DFT results

Task: estimate the DFT (PBEsol) result for the point defect Ge_Ga^0 in GaFe5Ge2 [I4/mmm] (32-atom cell).
Answer: average outward displacement of the defect's nearest neighbors -0.027 Å and greatest distance moved by any host atom 0.028 Å

Task: estimate the SevenNet-l3i5 (machine-learned potential) result for a neutral Au-on-As antisite in AuAsO3 [C2/m] (30-atom cell, from the pure elements).
Answer: formation energy E_f 4.25 eV

Task: estimate the DFT (PBEsol) result for the point defect P_As in Co4AsSb3 [Pmm2] (1 in 4).
Answer: density of states N(E) averaged over approximately E_F ± 0.4 eV 0.689 states/eV per atom

Task: estimate the DFT (r2SCAN) result for the point defect In_Ag in Ag2Pd4La [I4/mmm] (1 in 8).
Answer: density of states N(E) averaged over approximately E_F ± 0.4 eV 0.356 states/eV per atom

Q: What does DFT (r2SCAN) give for Ni2PtCo3 [I4_1/amd]?
A: The cell volume per atom is 11.6 Å^3/atom.

Task: estimate the SG4 result for Sn6Ge2TeSe7 [I4/mmm].
Answer: cell volume per atom 25.3 Å^3/atom

Q: What does DFT (r2SCAN) give for the point defect V_Pt^0 (next to 8 Pt and 4 Sb) in Pt6CrSb [P4/mmm] (32-atom cell, from the pure elements)?
A: The formation energy E_f is 0.02 eV.

Q: What does r²SCAN+D3(BJ)-ATM give for the (100) surface plane of BaH2TeO2F4 [Pmn2_1] (8.2 Å film)?
A: The EA is 1.84 eV.

Q: What does HISS give for Ag2SrTe2 [P-3m1]?
A: The conduction-band effective mass is 0.15 m₀.

Q: What does DFT (r2SCAN) give for Pb8Se3TeS4 [Pm]?
A: The formation energy is -0.63 eV atom⁻¹.

Task: estimate the SevenNet-0 (machine-learned potential) result for CrKSeTe [R3m].
Answer: lowest optical-branch frequency at the BZ center (negative for an imaginary mode) 82.50 1/cm

Task: estimate the hybrid DFT (HSE06) result for AcOBr [P4/nmm].
Answer: formation energy -3.18 eV atom⁻¹